Simulation summary

According to r²SCAN ΔSCF, a Ga atom (neighbours O at 1.80, 1.81 and 1.88 Å; H at 1.61 Å; nearest metal Ga at 3.01 Å; 1.61 Å from the defect) at an O vacancy holding one H (charge +1; as H on metal; the missing O was bonded to 2 In and 1 Ga; nearest metals Ga at 1.8 Å, In at 2.0 Å, In at 2.4 Å, Zn at 3.2 Å and Zn at 3.3 Å) in InGaZnO4 quenched into the amorphous state at 3 K ps⁻¹ (remark: not checked against measurements; a learned potential made the glass; without the cell's charged background, about 0.2 eV higher per unit of positive charge) has an E_B(Ga 2p) − ⟨E_B(Ga 2p, defect-free film)⟩ of 0.45 eV.